Computed values

Q: What does hybrid DFT (HSE06) give for W substituting for Si in Nb5Si3 (P63/mcm) (16.7% W)?
A: The near-Fermi-level density of states (DOS, window half-width ≈ 0.4 eV) is 0.540 states/eV per atom.

Q: What does DFT (PBEsol) give for Ba2AuZn3 (#69)?
A: The near-Fermi-level density of states (DOS, window half-width ≈ 0.4 eV) is 0.672 states/eV per atom.

Q: What does rVV10 give for a substitutional Te impurity at the Se site in NbSn3S7Se (#156) (1/4 substitution)?
A: The near-Fermi-level density of states (DOS, window half-width ≈ 0.4 eV) is 0.236 states/eV per atom.

Q: What does r2SCAN+rVV10 give for Sc substituting for Cr (12-fold site) in Cr (Pm-3n) (1 in 32)?
A: The near-Fermi-level density of states (DOS, window half-width ≈ 0.4 eV) is 0.838 states/eV per atom.

Q: What does rVV10 give for a substitutional P impurity at the S site (site 3 of 4) in PtSSe (#156) (25% P doping)?
A: The near-Fermi-level density of states (DOS, window half-width ≈ 0.4 eV) is 0.230 states/eV per atom.

Q: What does r2SCAN+SOC give for a neutral Ga self-interstitial in YGa5Al (#123) (28-atom simulation cell)?
A: The near-Fermi-level density of states (DOS, window half-width ≈ 0.4 eV) is 0.362 states/eV per atom.

Q: What does DFT (r2SCAN) give for a substitutional As impurity at the Ge site in Pd7InGe2 (#69) (1/6 substitution)?
A: The near-Fermi-level density of states (DOS, window half-width ≈ 0.4 eV) is 0.317 states/eV per atom.

Task: estimate the DFT (PBEsol) result for ordered Sc2Ni3Si0.5Ge0.5 (#164).
Answer: near-Fermi-level density of states (DOS, window half-width ≈ 0.4 eV) 0.617 states/eV per atom and enthalpy of mixing ΔH_mix from the P63/mmc end members Sc2Ni3Si and Sc2Ni3Ge -1.141 meV/atom

Task: estimate the DFT (r2SCAN) result for Cu substituting for Rh in MgScRhZn (F-43m) (1 in 8).
Answer: near-Fermi-level density of states (DOS, window half-width ≈ 0.4 eV) 0.536 states/eV per atom

Q: What does vdW-DF3-opt2 give for La4CSe3 (P2/c)?
A: The near-Fermi-level density of states (DOS, window half-width ≈ 0.4 eV) is 0.422 states/eV per atom.

Q: What does BEEF-vdW give for neutral antisite S on the Mo sublattice in TiMo2TaS8 (#187) (36-atom simulation cell)?
A: The near-Fermi-level density of states (DOS, window half-width ≈ 0.4 eV) is 0.399 states/eV per atom.

Task: estimate the r2SCAN+SOC result for a substitutional W impurity at the vanadium site in HfVGa (#74) (1/12 substitution).
Answer: near-Fermi-level density of states (DOS, window half-width ≈ 0.4 eV) 0.855 states/eV per atom

Task: estimate the r2SCAN+SOC result for HfZr3Ti4N4 (Pm).
Answer: near-Fermi-level density of states (DOS, window half-width ≈ 0.4 eV) 0.478 states/eV per atom

Task: estimate the hybrid DFT (HSE06) result for WIrRh2 (#38).
Answer: near-Fermi-level density of states (DOS, window half-width ≈ 0.4 eV) 0.518 states/eV per atom

Task: estimate the SOGGA result for a substitutional Si impurity at the Ga site in MgZrGa2 (#123) (1/16 substitution).
Answer: near-Fermi-level density of states (DOS, window half-width ≈ 0.4 eV) 0.352 states/eV per atom

Q: What does DFT (r2SCAN) give for a substitutional Tl impurity at the Ga site in CaRh2GaSi (#129) (1/6 substitution)?
A: The near-Fermi-level density of states (DOS, window half-width ≈ 0.4 eV) is 0.358 states/eV per atom.

Task: estimate the HSE12s result for a neutral Y-site vacancy in Y2NiAl4Si2 (#139) (36-atom simulation cell).
Answer: near-Fermi-level density of states (DOS, window half-width ≈ 0.4 eV) 0.275 states/eV per atom

Q: What does HISS give for a neutral Al-site vacancy in EuGa2Al2 (#139) (25-atom simulation cell)?
A: The near-Fermi-level density of states (DOS, window half-width ≈ 0.4 eV) is 0.215 states/eV per atom, the spin polarization near the Fermi level is 5.20 %, the total magnetization of the cell is 35.15 μB and the maximum local spin moment is 6.981 μB.

Task: estimate the DFT (PBEsol) result for neutral antisite Cu on the In sublattice in CuIn (#194) (24-atom simulation cell).
Answer: near-Fermi-level density of states (DOS, window half-width ≈ 0.4 eV) 0.346 states/eV per atom

Task: estimate the DFT (PBEsol) result for a neutral As-site vacancy in ZrPd5As (#123) (28-atom simulation cell).
Answer: near-Fermi-level density of states (DOS, window half-width ≈ 0.4 eV) 0.244 states/eV per atom

Q: What does DFT (r2SCAN) give for Pd substituting for Pt (site 2 of 2) in La3IrPt2 (C2/m) (1 in 12)?
A: The near-Fermi-level density of states (DOS, window half-width ≈ 0.4 eV) is 0.589 states/eV per atom.

Task: estimate the hybrid DFT (HSE06) result for a substitutional Ge impurity at the Ga site in Ni2GaO4 (#141) (1/4 substitution).
Answer: near-Fermi-level density of states (DOS, window half-width ≈ 0.4 eV) 0.181 states/eV per atom, spin polarization near the Fermi level 100 %, total magnetization of the cell 13 μB and maximum local spin moment 1.550 μB

Q: What does DFT (r2SCAN) give for a substitutional Sc impurity at the Nb site in ordered Ta0.75Nb0.25W (#47) (1/4 substitution)?
A: The near-Fermi-level density of states (DOS, window half-width ≈ 0.4 eV) is 0.796 states/eV per atom.

Q: What does r2SCAN+SOC give for a neutral Hf-site vacancy in HfNbN2 (#57) (32-atom simulation cell)?
A: The near-Fermi-level density of states (DOS, window half-width ≈ 0.4 eV) is 0.322 states/eV per atom.

Task: estimate the LDA+SOC result for a neutral W-site vacancy in ZrTa2WC4 (#119) (32-atom simulation cell).
Answer: near-Fermi-level density of states (DOS, window half-width ≈ 0.4 eV) 0.316 states/eV per atom

Task: estimate the DFT (PBEsol) result for Ba2Ga3Al4Ge (P-4m2) (remark: doubtful).
Answer: near-Fermi-level density of states (DOS, window half-width ≈ 0.4 eV) 0.237 states/eV per atom

Q: What does hybrid DFT (HSE06) give for ordered La4AlSbSe0.5S1.5 (#12)?
A: The near-Fermi-level density of states (DOS, window half-width ≈ 0.4 eV) is 0.380 states/eV per atom and the enthalpy of mixing ΔH_mix from the P2/m end members La4AlSbSe2 and La4AlSbS2 is 1.130 meV/atom.

Task: estimate the AM05 result for NbRu2Cu (#123).
Answer: near-Fermi-level density of states (DOS, window half-width ≈ 0.4 eV) 0.945 states/eV per atom

Task: estimate the DFT (PBEsol) result for a neutral Nb-site vacancy in NbPtCu (#187) (36-atom simulation cell).
Answer: near-Fermi-level density of states (DOS, window half-width ≈ 0.4 eV) 0.663 states/eV per atom

Task: estimate the DFT (r2SCAN) result for a substitutional Ni impurity at the Co site (next to 6 Co, 1 Mg and 7 Ti) in MgTi3Co4 (#166) (1/16 substitution).
Answer: near-Fermi-level density of states (DOS, window half-width ≈ 0.4 eV) 0.398 states/eV per atom, spin polarization near the Fermi level 64.49 %, total magnetization of the cell 9.083 μB and maximum local spin moment 1.233 μB

Q: What does MS-PBEl give for a substitutional As impurity at the P site (8-fold site) in Sc3P2 (#62) (12.5% As doping)?
A: The near-Fermi-level density of states (DOS, window half-width ≈ 0.4 eV) is 0.676 states/eV per atom.

Q: What does r2SCAN+SOC give for a neutral Sr-site vacancy (site 1 of 2) in Sr3TaGa2O9 (#164) (30-atom simulation cell)?
A: The near-Fermi-level density of states (DOS, window half-width ≈ 0.4 eV) is 0.611 states/eV per atom.